Calculated properties

## N₃Sc₂Zr₂, (001) film, about 11 Å thick (on the ordered crystal's own axes), with Sn for the outermost Zr
DFT-PBEsol results
mean distance to the nearest neighbour: 2.183 Å
height between the outermost atoms: 9.598 Å
distance from a replaced site to the nearest atom of the rest of the film: 2.228 Å

## monoclinic GeS₃Si in P2₁/c, no. 14, sheet, 1 layer
hybrid DFT (HSE06) results
calculated band gap: 3.33 eV

## monoclinic S₃Se₃TiZr₂ in Cm, no. 8
r2SCAN+rVV10+SOC results
remark: doubtful: it includes the strain energy of another functional's geometry
formation energy: -1.61 eV/atom

## SrZnGa in Imm2, neutral Sr vacancy (16-fold site), 24-atom cell, from the pure elements
DFT-PBEsol results
formation energy: 2.29 eV

## rhombohedral Ag₃Al₃Co in R3m, no. 160
EAM (force field) results
volume: 16.0 Å³/atom

## rhombohedral Mg₂Pd₃Sn₂ in R3m, no. 160, cadmium at the palladium position (site 2 of 3), 1 in 12
hybrid DFT (HSE06) results
remark: doubtful: it includes the strain energy of another functional's geometry
substitution energy: 2.17 eV

## Fe2CoB2 in P4/mbm, (101) surface, 7.6 Å film
DFT (r2SCAN) results
density of states within about 0.2 eV of the Fermi level: 0.546 states/eV per atom
spin polarisation near the Fermi level: -34.82 %
largest spin moment on one atom: 2.893 μB

## Sr2CaBN3 in P4/mmm
hybrid DFT (HSE06) results
calculated band gap: 1.75 eV

## orthorhombic Ta₂Ti₂Zn in Fmmm, no. 69, (010) surface plane, 4.3 Å film
DFT-PBEsol results
density of states within about 0.2 eV of the Fermi level: 1.336 states/eV per atom

## monoclinic BaNiP₃Pt in P2₁/c, no. 14
PET-OMat-S (machine-learned potential) results
bulk modulus: 79 GPa

## IrRh4 in I4/m, (110) surface, 8.5 Å film
r2SCAN+D3(BJ)-ATM results
density of states within about 0.2 eV of the Fermi level: 1.376 states/eV per atom

## monoclinic ordered Hg₀.₂Zn₀.₈S₀.₆Te₀.₄ in Cm, no. 8
DFT-PBEsol results
lattice constant a: 13.32 Å
lattice constant b: 4.067 Å
lattice constant c: 9.929 Å

## tetragonal ordered LaNi₂In₀.₅Ga₁.₅ in P4̄m2, no. 115
DFT-PBEsol results
density of states within about 0.4 eV of the Fermi level: 0.761 states/eV per atom

## Bi₅S₃SbTe₆, neutral bismuth-on-sulfur antisite defect (site 2 of 3) in a sheet, 30-atom cell, from the pure elements
DFT (r2SCAN) results
remark: doubtful: the cells may differ in a second way, such as a distortion that only some of them made, so their differences needn't come from the stated change
formation energy: 1.25 eV

## orthorhombic Ni₃Rh₂ in Immm, no. 71, (001) surface plane, 6.4 Å film
PBEsol+DMFT results
largest lasting moment of a d shell in the paramagnet: 0.509 μB
largest instantaneous moment of a d shell: 1.260 μB
mass enhancement of the quasiparticles: 2.107

## orthorhombic copper germanium selenide (Cu₂GeSe₃) in Cmc2₁, no. 36, (100) surface plane, 17.5 Å film
SevenNet-0 (machine-learned potential) results
surface energy: 0.19 J/m2